Computed values

Q: What does LAK on r2SCAN geometries give for an O atom (bonded to 2 In and 1 Ga at 1.90 to 2.04 Å) in a-InGaO (In:Ga = 2:1) (sample 1, generated by quenching, no defect introduced) (remark: such values missed their lab check; a learned potential made the glass)?
A: The ¹⁷O QCC (C_Q) is 4.69 MHz.

Q: What does rev-vdW-DF2 give for TiBr4 adsorbed on Ru(0001), with a quarter layer of O in hcp hollows (2×2) (coverage 0.99 per nm², intact) (remark: partly dissociated, with a bond stretched by over 18%; at best metastable, as a reacted form is lower in r2SCAN+rVV10; a bond of the surface opens)?
A: The min. d(Ti–O), adsorbate Ti to surface O is 1.84 Å.

Task: estimate the r2SCAN with a full core hole result for an O atom (neighbours Ga at 2.05 Å (which has 6 O), In at 2.11 Å (6 O), In at 2.15 Å (3 O), In at 2.25 Å (5 O); 2.14 Å from the defect) at an O vacancy (charge 0; the missing O was bonded to 3 In and 1 Ga; nearest metals In at 1.7 Å, In at 2.2 Å, Ga at 2.2 Å, In at 2.3 Å and Ga at 3.5 Å) in amorphous InGaZnO4 (remark: such values missed their lab check; a learned potential made the glass; it may ionize in a larger cell).
Answer: defect-induced shift of the same atom's O K-edge onset -0.14 eV and defect-induced shift of the same atom's O K-edge absorption centroid -0.22 eV

Q: What does scalar-relativistic PBE0 give for an isolated Cl⁰–Sc⁰ atom pair (lowest-energy state found, with respect to the isolated atoms) (remark: not checked against measurements)?
A: The interaction potential at an internuclear distance of 0.45 Å is 1074.2 eV, the interaction potential at an internuclear distance of 0.5 Å is 808.4 eV, the interaction potential at an internuclear distance of 0.6 Å is 488.0 eV, the interaction potential at an internuclear distance of 0.7 Å is 314.2 eV, the interaction potential at an internuclear distance of 0.8 Å is 198.1 eV and the interaction potential at an internuclear distance of 0.9 Å is 123.1 eV.

Task: estimate the B2GP-PLYP-D3(BJ)//ωB97X-D3(BJ) result for the gas-phase dissociative electron attachment e⁻ + SiEtCl2 → SiEtCl⁻ + Cl (remark: not checked against measurements).
Answer: E_th (thermochemical, 0 K) 2.54 eV

Q: What does optB88-vdW//rev-vdW-DF2 give for the reaction H2* + Cl* → HCl* + H* on Mo(110) precovered with 8.9 Cl per nm² (cell cross-section 1.12 nm^2) (remark: the same calculation in rev-vdW-DF2 missed its lab check on clean surfaces' barriers; the barrier may be too high, as the path starts above the reactants' lowest state; the layer rearranges into a higher form than its reference, and a lower one may exist)?
A: The E_act vs. separately adsorbed reactants is 0.95 eV.

Q: What does DD-PBE0 on HSE06 geometries give for titanium on the silicon site (Ti_{Si}) in 4H-carborundum (P6_3mc, no. 186) (4H polytype, charge -1, spin 1/2, on the quasi-cubic site of Si, about C1 symmetry, nucleus: Si with 4 C at 1.84 to 1.90 Å, 3.18 Å from the atom with the most spin, the higher in isotropic coupling's size of 2 such) (remark: not fully relaxed; sensitive to the k-mesh)?
A: The integrated spin magnetization in the atom's Voronoi volume is 0.017 electrons.

Task: estimate the harmonic transition-state theory on r2SCAN+rVV10//rev-vdW-DF2 result for the reaction AlCl3* → AlCl2* + Cl* on W(110) (remark: the same calculation in rev-vdW-DF2 missed its lab check on barriers; it probably has a faster way to split).
Answer: lg(k_fwd/s⁻¹) at 200 °C 12.2, lg(k_fwd/s⁻¹) at 300 °C 12.3, lg(k_fwd/s⁻¹) at 400 °C 12.4 and log10 of the reactive sticking coefficient at 300 °C 0.0

Task: estimate the RPBE ΔSCF on r2SCAN+rVV10 geometries result for a surface Ir atom (bonded to H and 9 Ir, and to C of the adsorbate; 1.1 Å below the adsorbate-free surface's top heavy atom) beside reacted Ta(NMe2)5 (split into C10H28N5Ta (on Ir and O) and 2 × H (on Ir)) on (2×2) phase of fcc-site O on Ir(111) at 1/4 ML coverage (adsorbed at an areal density of 0.98/nm²) (remark: its lab check passed, but had no case like this; other products may be lower).
Answer: E_B(Ir 4f7/2) (E_F = 0, calibrated to one experimental line) 60.26 eV and XPS chemical shift of Ir 4f7/2 from the substrate component -0.54 eV

Task: estimate the ωB97M-V//ωB97X-D3(BJ) result for the gas-phase dissociative electron attachment e⁻ + SiCl2(NHtBu) → SiCl2 + NHtBu⁻ (remark: not checked against measurements).
Answer: E_th (thermochemical, 0 K) 1.68 eV

Q: What does transition-state theory on ωB97M-V//r2SCAN+rVV10 give for Mo(CO)6 adsorbed on a full inhibitor layer of bis(dimethylamino)dimethylsilane (bound by SiMe2(NMe2)2 + H* → SiC4H12N* + C2H7N; 2.1 per nm²), less one molecule per cell, on amorphous SiO2 with 4.1×10¹⁴ OH/cm² (supercell area 1.45 nm², p_gas = 10 Pa) (remark: not checked against measurements; one patch of a glass that a learned potential made; the reference layer relaxed to a lower form; the slab has a lower form; with estimated vibrations)?
A: The log10 θ_mol,eq (fractional, non-reactive) at 250 °C is -7.1.

Task: estimate the r2SCAN on HSE06 geometries result for P on Si's site in β-Si3N4 (P63/m) (charge 0, spin 1/2, about C1 symmetry, nucleus: N with 1 P at 1.68 Å and 2 Si at 1.74 to 1.76 Å, 1.68 Å from the atom with the most spin) (remark: this charge is never the stable one).
Answer: ¹⁴N nuclear quadrupole coupling constant -2.79 MHz and integrated spin magnetization in the atom's Voronoi volume 0.074 electrons

Q: What does PBEsol on HSE06 geometries give for tungsten on the hafnium site (W_{Hf}) in monoclinic hafnium dioxide (P2_1/c, no. 14) (charge 0, spin 1, about C1 symmetry, nucleus: Hf with 7 O at 2.04 to 2.25 Å, 3.4 Å from the atom with the most spin) (remark: hardly checked against measurements for such a metal; the isotropic part lacks core polarization)?
A: The ¹⁷⁷Hf isotropic hyperfine parameter a_iso is 7.40 MHz and the ¹⁷⁷Hf anisotropic hyperfine parameter b (A∥ = a + 2b) is 0.21 MHz.

Q: What does r2SCAN+rVV10 on r2SCAN geometries give for the recoil ejection of SiHCl from the surface of clean Si(100)-p(2×2) buckled-dimer surface after addition of 5.1 HCl per nm² (surface-normal impulse toward the vacuum on all of SiHCl, linked to the slab by 2 Si–Si bonds, its Si located 1.93 Å below the uppermost atom, 1.18 nm² cell at 0 K) (remark: the same calculation in r2SCAN missed its lab check on differences between elements' cohesive energies)?
A: The energy required to fully detach neutral SiHCl without re-optimisation of either fragment is 4.63 eV.

Task: estimate the r2SCAN+rVV10 result for a polar o-phase (Pca21) ZrO2 (001) film with 6 layers of metal ions and vacuum on both sides (c-axis polarization, 27 Å² cell, 3 H2O added to each surface, 1 H⁺ relocated from the positively poled to the negatively poled surface) (remark: not checked against measurements; some molecules are loosely bound and turn easily; sensitive to the arrangement of H).
Answer: vacuum level difference between the polar faces (positive minus negative) 0.89 eV

Task: estimate the HSE06 on r2SCAN geometries result for an In atom (bonded to 6 O at 2.06 to 2.31 Å) in non-crystalline In2O3 (sample 3, generated by quenching, no defect introduced) (remark: such values missed their lab check, which had only other elements; a learned potential made the glass).
Answer: QCC C_Q for In-115 292 MHz

Q: What does HSE06 (relaxed in HSE06) give for hydrogen interstitial defect in amorphous In-Ga-Zn oxide of metal composition In:Ga:Zn = 1:4:1 (E_F = E_CBM, μ = ½E(H2)) (remark: a learned potential made the glass; not checked against measurements)?
A: The inter-sample standard deviation of the defect formation energy at its most stable site, charge +1 is 0.18 eV and the between-sample standard deviation of the formation energy at the energetically most favorable site for charge -1, with the -1 state restricted to the hydride is 0.27 eV.

Task: estimate the RPBE on rescaled r2SCAN geometries result for carbon hopping between interstitial positions in tetragonal titanium monoaluminide (P4/mmm, no. 123) (remark: not checked against measurements; run without spin, though r2SCAN would give the crystal moments; reaching this path from the most stable site may cost more).
Answer: diffusion barrier in the (001) plane without zero-point correction 2.34 eV and migration energy E_m within the (001) plane including r2SCAN ZPE 2.30 eV

Q: What does one-shot HSE06 on r2SCAN+rVV10 orbitals and geometries give for a free-standing (011) film of 8 cation layers cut from monoclinic (P21/c) Hf0.5Zr0.5O2 (Hf and Zr in alternate planes, 2×1 cell, bare) (remark: not checked against measurements; the k-mesh can miss a band edge)?
A: The E_vac − E_CBM(bulk) averaged over both faces is 1.60 eV.

Q: What does ωB97X-D3(BJ) give for gaseous WCl2Br3 (name: tribromodichlorotungsten)?
A: The minimum Cl atomic spin population (Hirshfeld) is -0.01, the maximum Hirshfeld N_α − N_β on one Cl atom is 0.08, the minimum Br atomic spin population (Hirshfeld) is 0.04 and the maximum Hirshfeld N_α − N_β on one Br atom is 0.08.

Q: What does PBEsol ΔSCF on r2SCAN+rVV10 geometries give for a Si atom (bonded to 3 O and C) of gaseous trimethoxy(methyl)silane (SiMe(OMe)3) (isolated-molecule calculation)?
A: The Si 2p3/2 XPS binding energy on the vacuum scale with single-line experimental calibration is 107.20 eV and the Si 2p3/2 binding energy shift relative to Si bonded to 4 H in gas-phase SiH4 is 0.10 eV.

Q: What does BEEF-vdW on rescaled rev-vdW-DF2 geometries give for N in place of one Si atom 4.5 Å below the Mo/Si-terminated tetragonal MoSi2(110) surface (N relaxes off the site) (remark: the same calculation in rev-vdW-DF2 missed its lab check on pure metals)?
A: The ΔE for host + NH3(g) → host with N in place of one Si + 3/2 H2(g) + Si(s) is 4.14 eV.

Q: What does LC-ωPBE-D3(BJ)/SMD//B3LYP-D4 give for the aqueous reaction of H3PO4 with Si(NH2)3–NHSi(OH)3 (a molecular model of silicon nitride) to cleave the Si–N linkage (microsolvated by 3 extra waters, 1 mol/L etchant, associative route) (remark: this method missed its lab check; in ωB97M-V/SMD it lies below a neighboring minimum, so is no barrier from that side)?
A: The free energy of the H-transfer transition state TS3 relative to the isolated reactants at 25 °C is -57.4 kJ/mol.

Q: What does r2SCAN+SOC + Boltzmann transport with a constant mean free path give for L21 ScPd2Ga (structure optimized with r2SCAN) (remark: not checked against measurements; the lattice has imaginary phonons at 295 K in one or more functionals)?
A: The transverse ordinary magnetoresistance Δρ/ρ_0 (three-axis mean, B × mean free path = 100 T·nm) is 0.81 %, the transverse ordinary magnetoresistance Δρ/ρ_0 (three-axis mean, B × mean free path = 1000 T·nm) is 27 %, the three-axis-averaged longitudinal orbital magnetoresistance at Bλ = 100 T·nm is 0.29 % and the three-axis-averaged longitudinal orbital magnetoresistance at Bλ = 1000 T·nm is 8.3 %.

Task: estimate the DFT (PBEsol) result for the band of the symmetric Hf-Cl stretch of Cl bonded to Hf (one mode per cell) at the reacting site after the step Ge-H* + HfCl4 → Ge-HfCl3* + HCl on hydrogen-terminated germanium (111) with one hydrogen atom on every surface atom (supercell cross-section 1.2 nm²) (remark: not checked against measurements; the product may have lower forms).
Answer: infrared band strength per cell for out-of-plane polarisation 12 km/mol

Task: estimate the rev-vdW-DF2 result for Cl adlayer on the Al-terminated RuAl(100) surface (cell cross-section 1.07 nm^2) (remark: the surface itself rearranges; at best metastable in rev-vdW-DF2).
Answer: work function at a coverage of 12.1 per nm² 6.04 eV and average QTAIM (Bader) charge per adsorbate at 12.1 nm⁻² -0.78 e

Task: estimate the B2GP-PLYP-D3(BJ)//ωB97X-D3(BJ) result for the gas-phase dissociative ionization e⁻ + Mg(tBu)Cl → Mg(tBu)⁺ + Cl + 2 e⁻ (remark: not checked against measurements).
Answer: E_th (thermochemical, 0 K) 10.90 eV

Task: estimate the harmonic transition-state theory on optB88-vdW//rev-vdW-DF2 result for the surface reaction SiCl3CH2CHCH2* → SiCl2CH2CHCH2* + Cl* on the Si-terminated MnP-type RhSi(011) surface (axes b < a < c) (remark: the same calculation in rev-vdW-DF2 missed its lab check on barriers).
Answer: lg(k_fwd/s⁻¹) at 200 °C 2.6, lg(k_fwd/s⁻¹) at 300 °C 4.4, lg(k_fwd/s⁻¹) at 400 °C 5.6, log10(k_rev/s⁻¹) at 300 °C, per site at unit coverages -5.5 and log10 of the reactive sticking coefficient at 300 °C -4.5

Q: What does PBE0-D3(BJ)/SMD//B3LYP-D4 give for the cleavage of the Si–O bond by aqueous HF2⁻ in the Si(OSiH3)2F-OSiH3 cluster model of SiO2 (with 3 extra explicit water molecules and 1 M etchant, via an associative route other than the lowest route identified) (remark: this method missed its lab check)?
A: The Gibbs free energy barrier at 25 °C (largest rise from the reactants or any preceding minimum) is 51.6 kJ/mol.

Task: estimate the PBE0-D3(BJ) result for the gas-phase reaction Ag(OtBu) → Ag + OtBu.
Answer: Ag-O bond length to the leaving ligand in the reactant 2.029 Å, total Mayer-Wiberg bond order to the leaving ligand 0.64, relaxed bond stiffness (inverse compliance) of the bond being cleaved 191 N/m, atoms-in-molecules (AIM) charge on the leaving ligand in the reactant -0.55 e and electronic dissociation energy to unrelaxed fragments 176 kJ/mol

Q: What does PW6B95-D3(BJ)//ωB97X-D3(BJ) give for the formation of RhH2Cl(CO)3 from RhH(CO)3 and HCl by gas-phase oxidative addition (remark: the same calculation in ωB97M-V missed its lab check on activation energies)?
A: The Δ‡H at 298 K (singlet PES, referenced to separated reactants) is 53.6 kJ/mol.

Q: What does ωB97M-V/SMD//B3LYP-D4 with no outer waters give for the [In(NH3)4(H2O)2]3+ cation in aqueous media (octahedral, S = 0)?
A: The lowest Wiberg bond order from In to ammonia is 0.38, the highest Wiberg bond order from In to ammonia is 0.39 and the Wiberg bond index between indium and the aqua ligand is 0.27.